NbW2Mo3 (space group Cmmm), (010) surface, 4.7 Å film
functional: DFT-HSE06
calculated band gap: 0.00 eV

AgCu4Al2, (100) thin film, approximately 8 Å thick, indexed in the ordered unit cell, with Ni on the outermost Ag sites
functional: DFT-r2SCAN
calculated band gap: 0.00 eV

TiV2Cr (space group P4/mmm), (110) surface, 8.3 Å film
functional: DFT (LDA)
calculated band gap: 0.00 eV

Ca4S3(11-20) (space group R-3m), thickness t = 9.9 Å
functional: DFT (LDA)
calculated band gap: 0.00 eV

TaIrCo(10-10) (space group P63/mmc), thickness t = 11.0 Å
functional: HISS+SOC
calculated band gap: 0.00 eV

Li3AcP2 (space group P-3m1)
functional: r2SCAN+D3(BJ)-ATM
calculated band gap: 1.02 eV

Nb2WTiO8(100) (space group Cmmm), thickness t = 6.8 Å
functional: HSEsol
calculated band gap: 0.00 eV

Zr2IrP(010) (space group P21/m), thickness t = 5.7 Å
functional: DFT (LDA)
calculated band gap: 0.00 eV

Cs2PtF6 (space group P-3m1)
functional: DFT-HSE06
calculated band gap: 4.98 eV

ZrVTe4 (space group P2/m)
functional: TM
calculated band gap: 0.00 eV

MgZr2Au3(110) (space group P4/mmm), thickness t = 8.7 Å
functional: DFT-HSE06
calculated band gap: 0.00 eV

Cs2LiFeCl6(110) (space group Fm-3m), thickness t = 7.1 Å
functional: DFT-r2SCAN
remark: not the ground state
calculated band gap: 1.68 eV

NbPt2(110) (space group Immm), thickness t = 9.1 Å
functional: DFT-PBEsol
calculated band gap: 0.00 eV

IrCo4Ni2 (space group R3m)
functional: DFT-PBEsol
calculated band gap: 0.00 eV

ordered Zr0.5Ti0.5B2 (space group P6/mmm)
functional: HSE12s
calculated band gap: 0.00 eV

yttrium disilicide, (110) thin film, ~8 Å thick, outermost Y replaced by Lu
functional: HISS+SOC
calculated band gap: 0.00 eV